Calculated properties

Compound; Space group; Case; experimental value; Functional; Remark; Result
cubic indium phosphide (InP); F-43m; [111] tensile test under a steady hydrostatic tensile preload of 2 GPa, otherwise free to deform, stress and strain zeroed after preloading; -; r²SCAN; -; "volume change (at 1% tensile strain) 0.6 %; volume change (at 2.5% tensile strain) 1.6 %; volume change (at 5% tensile strain) 3.2 %; volume change (at 7.5% tensile strain) 5.1 %; volume change (at 10% tensile strain) 7.0 %; volume change (at 12.5% tensile strain) 9.2 %"
clean Cu(110) surface; -; recoil ejection of Cu from the surface, kick 25° from the outward normal at a random open azimuth to the Cu atom, which has 7 Cu-Cu bonds to the surface and is outermost, 0.72 nm² cell at 0 K, one trajectory after a recoil of 6.516 eV; -; r2SCAN molecular dynamics; -; "gain in potential energy (at 13.26 fs) 0.49 eV; gain in potential energy (at 26.16 fs) 1.20 eV; gain in potential energy (at 42.32 fs) 2.01 eV; gain in potential energy (at 57.3 fs) 2.61 eV; gain in potential energy (at 78.98 fs) 3.25 eV; gain in potential energy (at 102.49 fs) 3.68 eV"
O-vacancy defect in low-density a-InGaZnO4 (5.24 g cm⁻³); -; 168-atom supercell, sample 5; -; DD-PBE0 + transition-state theory with r2SCAN prefactors; "a learned potential made the glass; not checked against measurements; corrected for the glass's own relaxation"; "activation energy of the defect's diffusivity (charge +2, 100 to 400 °C) 2.18 eV; log10 of the diffusivity's Arrhenius prefactor in cm²/s (charge +2, 100 to 400 °C) 0.3"
clean Ru(0001) surface; -; reaction CCTBA → Co2(CO)5(C6H10)* + CO* (CCTBA = dicobalt hexacarbonyl tert-butylacetylene), supercell area 1.01 nm², p_gas = 10 Pa; -; transition-state theory on r2SCAN+rVV10; "this method missed its lab check on sticking probabilities; a lower path may exist; the adsorbed molecule has a nearly broken bond; with estimated vibrations"; "log10 of the prefactor of the reaction from the adsorbed state in s⁻¹ (250 °C) 13.7; log10 of the rate constant of the reaction from the adsorbed state in s⁻¹ (250 °C) 10.0"
clean Mo(110) surface; -; "Mo(CO)6 adsorbed on a full inhibitor layer of trimethylamine (bound by NMe3 → C3H8N* + ½ H2; 3.3 per nm²), less one molecule per cell,, 1.54 nm² surface unit cell"; -; rev-vdW-DF2//r2SCAN+rVV10; not checked against measurements; molecular adsorption energy (negative if bound) -0.55 eV
a free-standing (001) film of 5 cation layers cut from tetragonal (P42/nmc) HfO2; -; indexed on a 3.6 × 3.6 × 5.2 Å cell, bare; -; r2SCAN+rVV10; not checked against measurements; energy of the crystal that it was cut from relative to the bulk monoclinic (P21/c) phase 127.8 meV per cation
amorphous Ga-Zn oxide (Ga:Zn = 1:2); -; "O atom (bonded to 4 Zn; 3.27 Å from the defect) at interstitial H (charge +1; as a hydroxyl; nearest metals Zn at 2.5 Å, Zn at 2.5 Å, Zn at 2.7 Å, Zn at 2.9 Å and Zn at 3.2 Å)"; -; r²SCAN; "not checked against measurements; a learned potential made the glass; includes a lasting rearrangement of the glass; without the cell's charged background, about 0.2 eV higher per unit of positive charge; with the core hole its sign may differ"; "initial-state O 1s binding-energy shift (relative to its element's mean in the defect-free film) 0.41 eV; initial-state O 1s binding-energy shift (relative to the same atom without the defect) 0.29 eV"
wurtzite Zn0.67Mg0.33O with Y on 12.5% of the cation sites and compensating vacancies on 6.25% of the cation sites; -; stress-free, one quasi-random Zn23Mg16Y6O48 cell, single domain; -; r²SCAN; "the same calculation in r2SCAN+rVV10 missed its lab check; uncertain, as one strain is very soft"; "piezoelectric constant d33 22.2 pm/V; piezoelectric constant d31 -9.8 pm/V; piezoelectric constant d15 -13.4 pm/V"
freestanding monolayer h-BN with adsorbed NH2; -; not dissociated, surface concentration 0.74E14 cm-2; -; r2SCAN+rVV10; -; "net Bader charge on the adsorbate -0.02 e; vacuum level shift on adsorption -0.01 eV; magnitude of the adsorbate's Hirshfeld spin moment 0.94 μB"
gas-phase reaction Mo(N(CH3)2)4 → Mo(CH3NCH2)(N(CH3)2)2 + HN(CH3)2; -; -; -; PBE0-D3(BJ); -; "magnitude of the transition state's imaginary frequency 1478 cm-1; C-H distance in the transition state (breaking bond) 1.512 Å; Mo-N distance in the transition state (breaking bond) 2.112 Å; N-H distance in the transition state (forming bond) 1.292 Å"
In2O3 (amorphous); -; "In atom (bonded to 5 O; 3.85 Å from the defect) at an O vacancy holding two H (charge +2; as one H on metal and a hydroxyl; the missing O was bonded to 4 In; nearest metals In at 2.0 Å, In at 2.3 Å, In at 2.4 Å, In at 3.0 Å and In at 3.7 Å)"; -; r²SCAN; "such values missed their lab check, which had only other elements; a learned potential made the glass"; "quadrupole coupling C_Q of ¹¹⁵In -222 MHz; field-gradient asymmetry η 0.62"
hydroxylated m-ZrO2(-111) with 2.3 terminal OH, 2.3 bridging OH and 2.3 adsorbed H2O per nm²; -; "band of the bend of OH bonded to two Zr (the higher in wavenumber of 2 such; 3 modes per cell), 1.3 nm² supercell"; -; rev-vdW-DF2; not checked against measurements; infrared intensity (per cell, field normal to the surface) 9.2 km/mol
gaseous RhO⁺; -; cation of: rhodium monoxide; -; ωB97M-V//ωB97X-D3(BJ); -; ground-state spin multiplicity 3
gas-phase dissociative ionization e⁻ + TeH(NEtMe) → TeH⁺ + NEtMe + 2 e⁻; -; -; -; PBE0-D3(BJ)//ωB97X-D3(BJ); not checked against measurements; thermochemical threshold energy at 0 K 10.63 eV
OH-covered wurtzite ZnO(0001) with 5.6 bridging OH groups per nm²; -; reaction O-H* + AlCl3 → O-AlCl2* + HCl (first ligand exchange), surface cell area 1.08 nm²; -; r2SCAN+rVV10; the polar slab has an unscreened field; length of the new Al-O bond in the product 1.79 Å
4H-silicon carbide; -; C-site Bi, 2b site, 4-fold coordinated by Si, average neighbour distance 1.88 Å, at the chemical potentials giving the lowest formation energy, μ_Bi = 0 eV and μ_C = -0.59 eV referenced to the elements; -; r2SCAN with HSE06 band edges; "not converged with the cell's size; the defect may not keep this charge in a larger cell; an unsure finite-size correction; not checked against measurements"; formation energy with Fermi level at valence band top (charge +3) 6.43 eV
gas-phase reaction AsH2(OiPr) → AsH + iPrOH; -; -; -; transition-state theory on CCSD(T)//PBE0-D3(BJ); "not checked against measurements; the products need a change of spin"; "log10 of the high-pressure rate constant in s⁻¹ (200 °C) -9.4; log10 of the high-pressure rate constant in s⁻¹ (300 °C) -5.4; log10 of the high-pressure rate constant in s⁻¹ (400 °C) -2.6"
W; Im-3m; under a constant hydrostatic pressure of 4 GPa, in shear on (112) along [-1-11], other stresses relaxed, stress and strain counted from the hydrostatic state; -; r²SCAN; -; "volume change (at 19.2% shear strain) 1.2 %; volume change (at 21% shear strain) 1.4 %"
beta-molybdenum diboride; -; -; MoB2 (hexagonal, P6/mmm): formation enthalpy -96.2 kJ/mol (298 K); rev-vdW-DF2; not checked against measurements; energy of formation -0.4 eV/atom
polar orthorhombic (Pca21) HfO2 with Ca on 3.12% of the cation sites and compensating vacancies on 1.56% of the O sites; -; coherent with the (001) plane of the polar phase at +1% biaxial strain, in its own most stable orientation, one SQS supercell (Hf31CaO63); -; r2SCAN+rVV10; not checked against measurements; "shortest edge of the pseudocubic cell 5.000 Å; middle edge of the pseudocubic cell 5.071 Å; longest edge of the pseudocubic cell 5.288 Å"
hexagonal titanium (Ti); P6_3/mmc; H on an interstitial site at the deformation-type I2 stacking fault on (0001); -; RPBE on r2SCAN geometries; not checked against measurements; segregation energy (on the lowest site in the fault, negative if bound) -0.244 eV
gaseous RuCp; -; name: (cyclopentadienyl)ruthenium; -; ωB97M-V//ωB97X-D3(BJ); -; vertical ionization energy 5.72 eV
CH2CC* → CH2* + C2* on Si-terminated RhSi(011) (MnP-type, b < a < c); -; -; -; rev-vdW-DF2; this method missed its lab check; activation barrier from the adsorbed reactant 1.26 eV
amorphous Ga-Zn-O with Ga:Zn = 2:1; -; "Zn atom (neighbours O at 1.85, 1.89 and 1.91 Å; nearest metal Ga at 2.89 Å; 4.3 Å from the defect) at an O vacancy (charge +1; the missing O was bonded to 3 Ga; nearest metals Ga at 1.9 Å, Ga at 2.1 Å, Ga at 2.4 Å, Ga at 2.8 Å and Zn at 3.1 Å)"; -; LAK on r2SCAN geometries; "a learned potential made the glass; this form is never the stable one in HSE06"; "net s spin on the atom (in its PAW sphere) 0.004 electrons; net p spin on the atom (in its PAW sphere) 0.002 electrons; net d spin on the atom (in its PAW sphere) 0.001 electrons"